r2SCAN gives TaTi₂Al₄ (I4/mmm) an intrinsic resistivity at 300 K of 41.1 μΩ-cm.